Simulation summary

Within ωB97X-D3(BJ), gaseous YCp2(SH)⁻ (doublet, anion of: bis(cyclopentadienyl)(sulfanyl)yttrium) is found to have a highest Hirshfeld spin population on one cyclopentadienyl ligand of 0.15 and a Hirshfeld group spin population of the SH fragment of 0.02.